With DFT-r2SCAN, we obtain for Ba2Au6InGe [C2/m, #12] a width of the photon-energy range with hyperbolic dispersion of 0.00 eV and a mean imaginary dielectric constant ε₂ due to interband transitions at wavelengths of 800 to 2500 nm of 41.